Calculated properties

With r2SCAN+rVV10, we obtain for the band of the Al-N stretch of NH2 bonded to Al (the higher in wavenumber of 2 such; one mode per cell) at the reacting site before the step N-H* + HfCl4 → N-HfCl3* + HCl on AlN(10-10), with one NH2 on each top Al and one H on each top N (0.9 nm² cell) (remark: less sure, as it couples to atoms that were held) a harmonic vibrational frequency of 764 cm⁻¹ and a harmonic vibrational frequency upon H-to-D isotopic substitution of 720 cm⁻¹.